Calculated properties

At the PBEsol level, the (110) surface of Na2Se3 (Cmc21) (11.6 Å film) shows a nearest-neighbor distance averaged over all atoms of 2.638 Å, a film thickness measured between the outermost atomic centers of 10.94 Å and a minimum atomic pair distance r$_{min}$ of 2.383 Å.